Compound & Symmetry & System & Theory & Remark & Result \\
\hline
o-HfO$_{2}$ & No. 29 & substitutional N impurity at the O site paired with a substitutional Al impurity at the Hf site, charge +1, spin 1/2, on the O site with 3 Hf at a mean 2.10 Å, about C1 symmetry, nucleus: O with 1 Al at 1.93 Å and 2 Hf at 2.05 to 2.12 Å, 2.67 Å from the atom with the most spin & HSE06 & the electron may be partly the host's own & ¹⁷O A$_{iso}$ -5.28 MHz; ¹⁷O dipolar hyperfine coupling T (A∥ = a$_{iso}$ + 2T) -3.12 MHz; ¹⁷O nuclear quadrupole coupling e²Qq/h 1.90 MHz; η$_{Q}$ 0.67; Voronoi atomic spin population ρ 0.017 electrons; integrated s spin density inside the atomic PAW sphere 0.001 electrons \\
gas-phase silylation Ir(cod)Cp + SiH4 → Ir(SiH3)(cod) + CpH & - & cod: 1,5-cyclooctadiene & PW6B95-D3(BJ)//ωB97X-D3(BJ) & not checked against measurements; a lower saddle may exist & enthalpy of the singlet transition state for step 1 of 2 relative to the separated reactants at 298 K 97.0 kJ/mol \\
hydroxylated α-cristobalite SiO$_{2}$(101) (single silanols, 4.9 OH/nm²) & - & band of the O-H stretch of OH bonded to Si (one mode per cell) at the reacting site before the step O-SiMe3* + GaMe3 → O-GaMe2* + SiMe4 (earlier: SiMe3(NMe2) binds at O-H and loses NMe2 as HNMe2), 1.6 nm² cell & PBEsol & - & mean bond length ⟨r⟩ of the stretching bonds 0.975 Å \\
pristine NiAl(110) & - & ordered monolayer of the alcohol C8H18O (R-OH → RO* + ½ H2, R = octyl), 4.33 molecules per nm², 1 per cell & rev-vdW-DF2 & this kind of calculation missed its lab check; such tilts were far too large & tilt angle of the tails relative to the surface normal 41 ° \\
quartz-type GeO$_{2}$ & - & substitutional N impurity at the O site paired with a substitutional N impurity at the O site, charge 0 & r²SCAN & - & O Bader charge (one atom, 6.7 Å from the defect center) -1.26 e \\
amorphous In-Ga-Zn oxide (In:Ga:Zn = 1:3:6) & - & O atom (bonded to 3 Ga; 2.84 Å from the defect) at an O vacancy holding one H (charge +1; as H on metal; the missing O was bonded to 1 Ga and 3 Zn; nearest metals Ga at 1.8 Å, Zn at 2.0 Å, Zn at 2.3 Å, Zn at 2.8 Å and Ga at 3.4 Å) & HSE06 on r2SCAN geometries & such values missed their lab check; a learned potential made the glass & oxygen-17 quadrupolar coupling C_Q 4.47 MHz \\
diffusion of N along the Rh(111)–TaN(0001) coincidence boundary, with Ta-terminated WC-type TaN & - & matched at 16:13 surface cells, rotated by 13.9°, TaN strained by 1.5% and 1.5% & r²SCAN & this method missed its lab check; an idealized interface & excess energy of N on a substitutional site over the most favorable N configuration there 1.19 eV; E(N_i) − E(most stable N state there) 0.00 eV \\
the reactant complex of the gas-phase protolysis W((CH3)3CN)2(N(CH3)2)2 + N2H4 → W((CH3)3CN)2(N(CH3)2)(NH2NH) + HN(CH3)2 & - & singlet & PBE0-D3(BJ)//ωB97X-D3(BJ) & not checked against measurements & enthalpy relative to the separated reactants at 298 K -22.9 kJ/mol \\